Simulation summary

- freestanding (101)-oriented tetragonal HfO₂ (P42/nmc) thin film with a thickness of 6 cation layers, indexed on a 3.6 × 3.6 × 5.2 Å cell, bare, doped with 1 Ce for Hf per 45 Å² cell, dopants in the middle layers: LDA on r2SCAN+rVV10 geometries (remark: not checked against measurements) solution energy (taking up fluorite CeO2 and giving off monoclinic HfO2) 0.319 eV per Ce, unsigned change in vacuum-level step relative to the undoped film 0.01 eV